At the BEEF-vdW level, Ag5In3 [Cmmm] shows a density of states within about 0.4 eV of the Fermi level of 0.318 states/eV per atom.
At the r²SCAN level, Sr3FeSn2O9 [P-3m1] shows a density of states within about 0.4 eV of the Fermi level of 0.092 states/eV per atom, a spin polarisation near the Fermi level of 99.17 % and a largest spin moment on one atom of 3.416 μB.
According to r2SCAN+SOC, a lead-for-titanium substitution in MAX-phase Ti2GaN (on 1 of 16 sublattice sites) has a density of states within about 0.4 eV of the Fermi level of 0.431 states/eV per atom.
According to AM05, Mg2YPd4Zn [R-3m] has a density of states within about 0.4 eV of the Fermi level of 0.423 states/eV per atom.
According to optPBE-vdW, a gallium-for-tungsten substitution (site 1 of 3) in W3VS7Te [P3m1] (on 1 of 12 sublattice sites) has a density of states within about 0.4 eV of the Fermi level of 0.299 states/eV per atom, a spin polarisation near the Fermi level of -12.99 %, a net spin moment of the cell of 3.282 μB and a largest spin moment on one atom of 0.736 μB.
At the TM level, ScAlGeSe [I-4m2] shows a density of states within about 0.4 eV of the Fermi level of 0.368 states/eV per atom and an energy of mixing from Sc2GeSe and Al2GeSe in the P4/mmm structure of 98.70 meV/atom.
At the LDA level, a cadmium-for-gallium substitution (site 3 of 4) in Ga4AlPSb4 [R3m] (on 1 of 12 sublattice sites) shows a density of states within about 0.4 eV of the Fermi level of 0.154 states/eV per atom.
According to GGA-PBEsol, Re substituting for Mn in MnFe2Ni5 [C2/m] (1 in 4) has a density of states within about 0.4 eV of the Fermi level of 1.087 states/eV per atom, a spin polarisation near the Fermi level of -20.58 %, a net spin moment of the cell of 38.75 μB and a largest spin moment on one atom of 2.679 μB.